Calculated properties

- Pt2B (P6_3/mmc): r2SCAN formation energy from the elements -0.2 eV per atom
- K2MgSiS4 (I-42m): HSEsol formation energy from the elements -1.3 eV per atom
- SrF2 (P4/nmm): r2SCAN formation energy from the elements -4.2 eV per atom; vs experiment: SrF2 (Fm-3m): formation enthalpy -1216.3 kJ/mol (298 K)
- K2BaO4 (Ibam): r2SCAN formation energy from the elements -1.5 eV per atom
- ThNa2P2 (P-3m1): r²SCAN+rVV10 formation energy from the elements -1.0 eV per atom
- SnAlPt (F-43m): r2SCAN formation energy from the elements -0.7 eV per atom
- cubic K2TeCl6: r²SCAN+rVV10 formation energy from the elements -1.5 eV per atom
- CuO (P42/mmc): r2SCAN formation energy from the elements -0.8 eV per atom; vs experiment: CuO (monoclinic, C2/c): formation enthalpy -157.3 kJ/mol
- Pb3FeO5H (P6_3): r²SCAN+U formation energy from the elements -1.2 eV per atom
- NiCaF5 (C2/m): r²SCAN+U formation energy from the elements -2.9 eV per atom
- Ir2PoI5 (P1), no spin: r²SCAN+rVV10 formation energy from the elements -0.2 eV per atom
- VLiI3 (R3c): PBE formation energy from the elements -0.7 eV per atom
- BiLiTe2 (R-3m): rev-vdW-DF2 formation energy from the elements -0.5 eV per atom
- VHgRb2Cl6 (P-3m1): r²SCAN+U formation energy from the elements -1.6 eV per atom
- Co11Mn4Ge5 (R-3m): r2SCAN formation energy from the elements -0.2 eV per atom
- HgAgAsS3 (Cc): r2SCAN formation energy from the elements -0.2 eV per atom